First-principles data

crystal  symmetry  case  method  remark  result
Nb3B4  C2/m  Ti substituting for Nb (7-fold site), 1 in 15  r2SCAN meta-GGA  -  electronic density of states near the Fermi level (within about 0.4 eV) 0.278 states/eV per atom
Ti2TeSe6  C2/m  sheet, 3 layers  HSE12  -  electron affinity 4.88 eV
Cu2SnS3 (dicopper tin trisulfide)  Cmc2_1  (100) slab, film thickness 11.4 Å  r2SCAN meta-GGA  -  average nearest-neighbour interatomic distance 2.270 Å; extent of the slab's atomic coordinates along the surface normal 9.854 Å; minimum atomic pair distance r_min 2.212 Å
Li6 S2 Se1  I4/mmm  (101) slab, film thickness 11.9 Å  r2SCAN meta-GGA  doubtful: it includes the strain energy of another functional's geometry  surface formation energy 0.51 J/m^2
Al2 B2 Ca1 O7  R32  Ge-for-Al substitution (Ge_Al), 1 out of 8  HSE06 hybrid DFT  -  theoretical largest spacing between adjacent energy levels near the Fermi level 4.091 eV; theoretical highest occupied to lowest unoccupied eigenvalue gap 1.461 eV; net spin magnetic moment per cell 1 μB; highest spin magnetic moment among all atomic sites 0.178 μB
In1 Rh2 Y2  Immm  (010) slab, film thickness 5.8 Å  WC  -  workfunction 3.44 eV
Mn3Fe4  I4mm  -  DFT (PBEsol)  doubtful  electronic density of states near the Fermi level (within about 0.2 eV) 1.077 states/eV per atom; degree of spin polarisation around E_F -4.54 %; G_Hill 142.1 GPa; isotropic Young's modulus in the Voigt–Reuss–Hill (VRH) scheme 348.0 GPa; C11 528.3 GPa; C12 25.50 GPa
Ni2 Sn1 U2  P4/mbm  (100) slab, film thickness 10.0 Å  BEEF-vdW  doubtful: it includes the strain energy of another functional's geometry  surface formation energy 1.67 J/m^2
Au1 In1 Te2  Pccm  atomically thin sheet, 4-layer  r2SCAN+D3(BJ)  -  cleaving energy 0.34 J/m^2
Co1 Ru7  P-6m2  -  DFT (PBEsol)  -  net spin moment 0.15 μB per atom
Ti2NbSb  P4/mmm  -  r2SCAN+SOC  -  enthalpy of formation -0.40 eV atom⁻¹
Fe3 Ni5 Pd3 Pt1  Pm  neutral Pt on the Fe site (Pt_Fe) (next to 6 Ni, 4 Pd and 2 Pt), 24 atoms per supercell, pure elements as reference  MACE-MPA-0 (machine-learned potential)  -  formation energy 0.33 eV
Hf1 Lu2 N4 Sc1  Cmmm  -  r2SCAN meta-GGA  -  electronic density of states near the Fermi level (within about 0.4 eV) 0.150 states/eV per atom; energy relative to the composition-weighted average of Sc3HfN4 and Lu3HfN4 in their Cmmm forms 29.21 meV per atom
Ti2Rh8ZnIn3Ga2  I4/mmm  -  PET-MAD-S 1.6 (machine-learned potential)  -  mean atomic volume 14.9 A^3/atom
Pb1 S2 Sn1  P-3m1  (10-10) slab, film thickness 11.9 Å  HISS  -  electron affinity 3.82 eV
Sc2Mn2O7  Fd-3m  -  PBEsol+U  -  theoretical largest spacing between adjacent energy levels near the Fermi level 1.525 eV; theoretical highest occupied to lowest unoccupied eigenvalue gap 1.525 eV
As3 Ga1 In3 P1  Cm  (010) slab, film thickness 4.2 Å  HSE06 hybrid DFT  -  ionization potential 5.63 eV
Sc2ZrAl6  P6/mmm  (10-10) surface, 19.9 Å film  SG4  -  electronic density of states near the Fermi level (within about 0.2 eV) 0.443 states/eV per atom
ordered CdS0.4Se0.6  C2  neutral interstitial O atom (O_i), 40 atoms per supercell, pure elements as reference  DFT (PBEsol)  -  formation energy 0.06 eV
B1 Fe6 Ga2  P31m  -  HISS  -  electronic density of states near the Fermi level (within about 0.4 eV) 0.207 states/eV per atom; degree of spin polarisation around E_F -15.68 %; highest spin magnetic moment among all atomic sites 3.047 μB
Ba3HfZr2P6  C2/m  -  HSE06 hybrid DFT  -  mean atomic volume 24.6 A^3/atom
Sr4PbS5  I4/m  -  PET-OMat-S (machine-learned potential)  -  C44 23.92 GPa; Poisson's ratio ν_H in the Hill approximation 0.239; v_L (polycrystal) 4.595 km s⁻¹; aggregate shear-wave velocity V_S 2.691 km s⁻¹; Debye temperature from elastic constants 293.5 K
Al1 Au1 Ni1 Zr1  P-3m1  (10-10) slab, film thickness 7.4 Å  DFT (PBEsol)  -  surface formation energy 2.21 J/m^2
Ag2 Ca4 Ga1 Zn1  R-3m  (11-20) slab, film thickness 7.7 Å  WC  -  workfunction 2.44 eV
Fe7 Ni6 Pt1  P4/mmm  -  AM05  -  electronic density of states near the Fermi level (within about 0.4 eV) 0.823 states/eV per atom; degree of spin polarisation around E_F -39.03 %; highest spin magnetic moment among all atomic sites 2.598 μB
Ge1 Mg4 Rh2 Sn1  P-6m2  (11-20) slab, film thickness 4.4 Å  HSE06 hybrid DFT  -  electronic density of states near the Fermi level (within about 0.2 eV) 0.645 states/eV per atom
Bi1 Ga1 Ge2  -  (110) thin film, ~8 Å thick  DFT-LDA  -  electronic density of states near the Fermi level (within about 0.2 eV) 0.209 states/eV per atom
Al3 Ir1  P6_3/mmc  In-for-Ir substitution (In_Ir), doped with 12.5% indium  TM  -  electronic density of states near the Fermi level (within about 0.4 eV) 0.242 states/eV per atom
Ta2AlC MAX phase  P6_3/mmc  Sb-for-Al substitution (Sb_Al), 1 out of 8  DFT (PBEsol)  -  electronic density of states near the Fermi level (within about 0.4 eV) 0.366 states/eV per atom
Fe1 Ge1 Ni1  P-62m  -  mBEEF  -  electronic density of states near the Fermi level (within about 0.4 eV) 0.633 states/eV per atom; degree of spin polarisation around E_F -51.46 %; highest spin magnetic moment among all atomic sites 2.462 μB
2H-tantalum diselenide  P6_3/mmc  Zr-for-Ta substitution (Zr_Ta), doped with 12.5% zirconium  r2SCAN+D3(BJ)  doubtful: the cells may differ in a second way, such as a distortion that only some of them made, so their differences needn't come from the stated change  electronic density of states near the Fermi level (within about 0.4 eV) 0.516 states/eV per atom
Ca1 Pb4 S5  I4/m  neutral missing S atom (v_S) (next to 1 Ca and 5 Pb), supercell of 30 atoms  r2SCAN0  -  theoretical largest spacing between adjacent energy levels near the Fermi level 1.523 eV; theoretical highest occupied to lowest unoccupied eigenvalue gap 1.523 eV